Computed values

According to r²SCAN (CP2K, on a learned potential's structure, mesh ang: 28, transmission mesh ang: 130), the C-doped Rh Σ11(113) GB (interstitial site 1) has a resistance-area product of 0.424 fΩ m².

At the r²SCAN (CP2K, on a learned potential's structure, mesh ang: 28, transmission mesh ang: 130) level, Mo Σ3(111) GB + C_i (site 3, 2× cell) shows a resistance-area product of 0.888 fΩ m².